| formula | system | theory | remark | result |
|---|---|---|---|---|
| bare (010) surface of NiSi (space group Pnma, b < a and b < c) | I atom (bonded to Si of the surface) of reacted HfI4 (split into HfI2 (on Ni and Si), I (on Ni) and I (on Si)), surface concentration Γ = 0.89 nm⁻² | r²SCAN ΔSCF on r²SCAN+rVV10 geometries | not checked against measurements; the thin slab distorts; the surface is metastable, as it has a lower form; other products may be lower | I 3d5/2 BE shift (after adding the work function of the surface without adsorbates, reference: I attached to Hf in HfI4 vapor) -2.35 eV; I 3d5/2 BE shift, initial-state part (adsorbate-free surface WF added, reference: I bonded to Hf in gas-phase HfI4) 0.06 eV; I 3d5/2 BE shift due to final-state effects, referenced to I bound to Hf in HfI4 vapor (WF of the adsorbate-free surface added to the BE) -2.41 eV |
| bare monoclinic ZrO2(-111) | I atom (bonded to Hf, and to Zr of the surface; I-Hf 2.93 Å, I-surface Zr 3.20 Å) of intact adsorbed HfI4, coverage 0.75 per nm² | HSE06 ΔSCF on r²SCAN+rVV10 geometries | not checked against measurements | I 3d5/2 XPS chemical shift referenced to the I atom bonded to Hf in the free HfI4 molecule -2.29 eV |
| hydroxylated (-111) surface of monoclinic HfO2 with 2.3 terminal and 2.3 bridging OH groups per nm² | I atom (in I3Si; bonded to Si; one of 2 alike) of reacted SiI4 (split into I3Si (on Hf and O) and I (on Hf)), surface concentration Γ = 0.76 nm⁻² | PBEsol ΔSCF on r²SCAN+rVV10 geometries | not checked against measurements; other products may be lower | I 3d5/2 XPS chemical shift referenced to the I atom bonded to Si in the free SiI4 molecule -0.98 eV |
| (101) face of alpha-cristobalite SiO2 carrying 4.9 hydroxyls per square nanometre as single silanols | I atom (bonded to Ta; one of 5 alike) of intact adsorbed TaI5, surface concentration Γ = 0.61 nm⁻² | r²SCAN ΔSCF on r²SCAN+rVV10 geometries | not checked against measurements | I 3d5/2 core-electron binding-energy shift relative to molecular TaI5 in the gas phase, I bound to Ta, mean over 5 atoms -0.71 eV; I 3d5/2 CLS, initial-state component, relative to I bonded to Ta in TaI5(g), 5-atom mean -0.06 eV; screening-induced part of the I 3d5/2 core-level shift relative to the average of 5 I atoms bonded to Ta in free TaI5 molecules -0.65 eV |